formula & symmetry & method & result \\
\hline
La2TaVN5 (lanthanum tantalum vanadium nitride) & P21 & HSE & sizes of the largest moments within atomic spheres (V) 0.63 μB \\
BaCaMg2In2 intermetallic & P-3m1 & r²SCAN & mean Bader basin volume (Ba) 33.4 Å³; mean Bader basin volume (Ca) 15.9 Å³; mean Bader basin volume (Mg) 13.1 Å³; mean Bader basin volume (In) 56.2 Å³ \\
Pb2RuCl8 (lead ruthenium chloride) & C2/m & r2SCAN+rVV10 & formation energy -1.11 eV/atom \\
monoclinic CaGa2O4 & - & HSE & calculated band gap 4.88 eV \\
Ag3UI2Br6 & C2/m & r2SCAN+U & volume 33.5 Å³/atom \\
LaPd9Au3 intermetallic & C2/m & r²SCAN & plasma frequency 3.16 eV; rms Fermi velocity 2.82 ×10⁵ m/s; resistivity times mean free path 16.6 ×10⁻¹⁶ Ω m²; lowest plasma frequency 2.83 eV; highest plasma frequency 3.67 eV; resistivity times mean free path along best axis 13.4 ×10⁻¹⁶ Ω m² \\
BaMgIn2Ga & I-4m2 & r²SCAN & nearest neighbours (In–Ga) 2.88 Å; nearest neighbours (Mg–In) 2.88 Å; nearest neighbours (Ba–In) 3.66 Å \\
Hf2PtCu3 intermetallic & P4mm & r²SCAN & plasma frequency 3.51 eV; rms Fermi velocity 4.99 ×10⁵ m/s; resistivity times mean free path 21.7 ×10⁻¹⁶ Ω m²; lowest plasma frequency 2.10 eV; highest plasma frequency 4.03 eV; resistivity times mean free path along best axis 16.2 ×10⁻¹⁶ Ω m² \\